First-principles data

With RPBE, we obtain for Cu self-diffusion along the Σ11 (113)[1-10] symmetric tilt grain boundary in fcc Cu (remark: the same calculation in r2SCAN missed its lab check) a Q along [1-10] (formation + migration) of 1.08 eV, a Q along [33-2] (formation + migration) of 1.49 eV and an activation energy in the easiest direction minus the bulk value of -0.61 eV.
Calculations on diffusive transport of fluorine along the Σ5[001](310) symmetric tilt GB in molybdenum (bcc) with RPBE (remark: the same calculation in r2SCAN missed its lab check) yield a Q along [001] (formation + migration) of 0.68 eV, a Q along [1-30] (formation + migration) of 0.73 eV, an activation energy in the easiest direction minus the bulk value of -0.03 eV and a minimum Q_gb plus segregation energy, relative to lattice diffusion of -2.14 eV.
With RPBE, we obtain for Rh self-diffusion along the Σ11 (113)[1-10] symmetric tilt grain boundary in fcc Rh (remark: the same calculation in r2SCAN missed its lab check) a Q along [1-10] (formation + migration) of 2.15 eV, a Q along [33-2] (formation + migration) of 3.01 eV and an activation energy in the easiest direction minus the bulk value of -1.29 eV.
With RPBE, we obtain for Al self-diffusion in bulk fcc Al (remark: the same calculation in r2SCAN missed its lab check) a sum of migration energy and any defect formation energy of 1.24 eV.
With PBEsol, we obtain for host-atom diffusion in bulk Ru (remark: the same calculation in r2SCAN missed its lab check) a sum of migration energy and any defect formation energy of 5.57 eV.
Calculations on Ni diffusion along the Σ7 (321)[-111] symmetric tilt grain boundary in bcc W with RPBE (remark: the same calculation in r2SCAN missed its lab check) yield a Q along [-111] (formation + migration) of 0.77 eV, a Q along [1-45] (formation + migration) of 4.04 eV, an activation energy in the easiest direction minus the bulk value of -3.76 eV and a minimum Q_gb plus segregation energy, relative to lattice diffusion of -4.99 eV.
Calculations on gallium diffusion in bulk face-centered cubic gold with RPBE (remark: the same calculation in r2SCAN missed its lab check) yield a sum of migration energy and any defect formation energy of 0.54 eV.
With RPBE, we obtain for grain boundary diffusion of S along the Σ5 (310)[001] symmetric tilt grain boundary in fcc Ag (remark: the same calculation in r2SCAN missed its lab check; may depend on the cell's width) a Q along [1-30] (formation + migration) of 0.67 eV, an activation energy in the easiest direction minus the bulk value of -0.54 eV and a minimum Q_gb plus segregation energy, relative to lattice diffusion of -1.05 eV.